Simulation summary

Compound & Space group & System & Method & Calculated band gap [eV] \\
\hline
ordered Sn0.25Ge0.5Si0.25C & I-4, No. 82 & - & AM05 & 1.54 \\
GaCuSi2O6 & R3, No. 146 & (0001) in-plane biaxial strain of +2%, no out-of-plane cell relaxation & HSE06 hybrid DFT & 2.06 \\
Ta2SnO6 & C2/c & +1% uniaxial strain along [010] & DFT (PBEsol) & 2.18 \\
Ti3VS3Se5 & P3m1 & -1.5% uniaxial strain along [1-100] & HSE06+D3(BJ) & 0.00 \\
Hf2S & P63/mmc & - & HSE12s+SOC & 0.00 \\
CuPtPS2 & Cmc2_1, No. 36 & - & HSE06 hybrid DFT & 0.73 \\
Pt2TaTe6 & C2/m & on the lattice of Zr2TaTe6 & rev-vdW-DF2 & 0.00 \\
intermetallic MoCrPt6 & P4/mmm, No. 123 & +3% equibiaxial strain in (100) & DFT (PBEsol) & 0.00 \\